First-principles data

zero-bias junction of FE Hf0.5Zr0.5O2(001) (Pca2_1) with Ta-terminated TaN(111) on both sides, 8 cation planes thick, ordered alloy, rock-salt TaN strained to fit the film, abrupt single-domain model, polarization counted from cubic fluorite, with 1/2 O added and 1/2 H added for each outermost cation at its top interface, at the top electrode by PBEsol on r²SCAN+rVV10 geometries (remark: the same calculation in r2SCAN+rVV10 missed its lab check; an electrode reconstructed; a band edge may be pinned at the Fermi level; includes any change in the interface's bonding) => Δφ_Bn on switching P from pointing toward the electrode to pointing away from it -0.91 eV
N vacancy with 2 H atoms added near the interface between Si3N4 and the polar faces of GaN, 6.0 Å into the GaN from its (000-1) nitrogen-face interface with Si3N4 (interface 2) by HSE06 hybrid DFT (remark: one site in one model; a metastable level; this method missed its lab check) => defect transition level (0/-1) above E_V of GaN 2.99 eV